crystal & space group & system & theory & remark & net spin moment of the cell [μB] & largest spin moment on one atom [μB] \\
\hline
tetragonal HfO3Sr & I4/mcm & tantalum dopant on a hafnium site (Ta_Hf), 25% Ta doping & r2SCANh & doubtful: the k-mesh, or the interpolation on it, may be too coarse & 0.000 & 0.000 \\
trigonal Cd3Hg3S5Te & P3m1 & gallium dopant on a mercury site (Ga_Hg) (site 3 of 3), 1/9 substitution & SCAN+rVV10 & doubtful & 0.333 & 0.033 \\